[HSE06] La2Nb2O5S2 in I4/mmm, no. 139, neutral V_Nb, 33-atom supercell, referenced to the pure elements (remark: doubtful: it includes the strain energy of another functional's geometry): E_f = -0.3 eV
[r²SCAN] Sr7Ca3 in P-1, no. 2, (100) facet, 11.1 Å thick film: E_vac − EF = 2.5 eV